First-principles data

Zn7V in Fm-3m, neutral Zn vacancy (next to 12 Zn), 32-atom cell, V-rich growth conditions
functional: PET-OMat-S (machine-learned potential)
formation energy: -0.31 eV

Ga4ZnCu3Ca2 in P-4m2, neutral Ca antisite on the Ga site (site 2 of 3), 30-atom supercell, referenced to the pure elements
functional: HSE06 hybrid DFT
remark: doubtful: it includes the strain energy of another functional's geometry
formation energy: 1.39 eV

ZrGe2Si3N8 in Cc, neutral interstitial Ge, 28-atom supercell, referenced to the pure elements
functional: HSE06 hybrid DFT
formation energy: 3.72 eV

BiPdMg2 in P4/mmm, neutral Pd antisite on the Mg site, 32-atom supercell, referenced to the pure elements
functional: r2SCAN+SOC
remark: doubtful: it includes the strain energy of another functional's geometry
formation energy: 0.24 eV

ZnCd5Se4Te2 in Cm, neutral Se vacancy (site 1 of 4), 36-atom supercell, referenced to the pure elements
functional: SOGGA
remark: doubtful: it includes the strain energy of another functional's geometry
formation energy: 2.93 eV

ordered Cd0.6Hg0.4Te in Cm, neutral interstitial Cd, 30-atom supercell, referenced to the pure elements
functional: PET-OMat-S+D3(BJ) (machine-learned potential)
formation energy: 0.68 eV

AlGaIn2As4 in R3m, neutral Ga antisite on the Al site, 32-atom supercell, referenced to the pure elements
functional: GGA-PBEsol
formation energy: 0.27 eV

Sc6N5 in C2/m, neutral N vacancy (site 3 of 3), 33-atom cell, Sc-rich growth conditions
functional: optB86b-vdW
remark: doubtful: it includes the strain energy of another functional's geometry
formation energy: 0.17 eV

Rh2AgGa2 in P4/mbm, neutral Rh-on-Ag antisite, 30-atom cell, from the pure elements
functional: GGA-PBEsol
formation energy: 0.26 eV

InSc5YN7 in R3m, neutral Y antisite on the Sc site (site 2 of 5), 42-atom supercell, referenced to the pure elements
functional: r2SCAN+rVV10
formation energy: 0.77 eV

ordered Sn0.5Ge0.5Se in P3m1, neutral Ge vacancy (site 2 of 3), 36-atom supercell, referenced to the pure elements
functional: AM05
remark: doubtful: it includes the strain energy of another functional's geometry
formation energy: 0.47 eV

Ga4Pt4Ca3 in I-42m, neutral Ca vacancy (site 1 of 2), 33-atom supercell, referenced to the pure elements
functional: PET-MAD-S 1.6 (machine-learned potential)
formation energy: 2.50 eV

AuInTe2, neutral Te-on-In antisite in a sheet, 32-atom cell, from the pure elements
functional: GGA-PBEsol
formation energy: 2.08 eV

Pb5SnS6 in C2/m, neutral Pb vacancy (site 3 of 3), 36-atom cell, from the pure elements
functional: GGA-PBEsol
remark: doubtful
formation energy: 1.63 eV

InSc3Y4N8 in R3m, neutral Cu interstitial, 48-atom supercell, referenced to the pure elements
functional: r2SCAN meta-GGA
formation energy: 4.07 eV

Cu4Y4K2Se9 in C2/m, neutral Se vacancy (site 2 of 5), 38-atom supercell, referenced to the pure elements
functional: PET-MAD-S 1.6 (machine-learned potential)
formation energy: 3.75 eV

Co3Si2 in P-6m2, neutral Si vacancy (8-fold site), 30-atom cell, Co-rich growth conditions
functional: PET-OMat-S (machine-learned potential)
formation energy: 2.59 eV

Rb3RhF6 in P-1, neutral Rb vacancy (6-fold site), 30-atom cell, from the pure elements
functional: GGA-PBEsol
formation energy: 3.20 eV

Na3GaI4 in I4/mmm, neutral Ga-on-Na antisite (site 1 of 2), 32-atom cell, from the pure elements
functional: PET-OMat-S (machine-learned potential)
formation energy: 1.85 eV

TaCs2Br6 in Fm-3m, neutral Ta vacancy, 36-atom supercell, referenced to the pure elements
functional: r2SCAN+SOC
formation energy: 3.76 eV

AlIn4CuO8 in F-43m, neutral O vacancy (next to 1 Al), 28-atom supercell, referenced to the pure elements
functional: GGA-PBEsol
formation energy: 3.80 eV

BiZr8 in I4/mmm, neutral Zr vacancy (next to 1 Bi and 11 Zr), 27-atom cell, Zr-rich growth conditions
functional: HSE06 hybrid DFT
remark: doubtful: it includes the strain energy of another functional's geometry
formation energy: 2.37 eV

Sc5Fe2Cu in Fmmm, neutral Sc-on-Cu antisite, 32-atom cell, from the pure elements
functional: HSE06 hybrid DFT
remark: doubtful: it includes the strain energy of another functional's geometry
formation energy: -6.76 eV

RuLa2Ca in C2/m, neutral H interstitial, 24-atom supercell, referenced to the pure elements
functional: r2SCAN meta-GGA
formation energy: -0.80 eV